DFT results

Compound, System, Functional, Remark, Result
a Si vacancy near the interface of SiO2 on Si0.75Ge0.25(110) strained to Si, 2.9 Å into the Si0.75Ge0.25 from interface 1, r²SCAN, one site in one model; one charge is only metastable; includes a wider rearrangement of the stack; its rebonding leaves an atom further out short of a bond; the same calculation in HSE06 missed its lab check, transition level above valence band of Si0.75Ge0.25 (+1/0) -0.35 eV
interstitial H atom close to the interface of HfO2/SiO2 with Si0.75Ge0.25(001) pseudomorphically strained to Si, "1.3 Å into the amorphous SiO2 from interface 1, the upper (001) face of Si0.75Ge0.25 against SiO2, bonded to 1 Si at charge +1, bonded to 1 Si at charge -1", HSE06, one site in one model; one charge is only metastable; its rebonding leaves an atom further out short of a bond; this method missed its lab check, transition level above valence band of Si0.75Ge0.25 (0/-1) -0.17 eV; transition level below conduction band of Si0.75Ge0.25 (0/-1) 1.09 eV; transition level above valence band of amorphous SiO2 (0/-1) 3.95 eV; transition level below conduction band of amorphous SiO2 (0/-1) 3.52 eV; transition level above valence band of amorphous HfO2 (0/-1) 3.28 eV; transition level below conduction band of amorphous HfO2 (0/-1) 2.27 eV
Ge vacancy near the interface of pseudomorphic Si on Si0.75Ge0.25(001), "2.1 Å into the Si0.75Ge0.25 from interface 1, at a site bonded to 4 Si", HSE06, one site in one model; one charge is only metastable; this method missed its lab check, transition level above valence band of Si0.75Ge0.25 (+2/+1) -0.16 eV; transition level below conduction band of Si0.75Ge0.25 (+2/+1) 1.16 eV; transition level above valence band of Si (+2/+1) 0.01 eV; transition level below conduction band of Si (+2/+1) 0.97 eV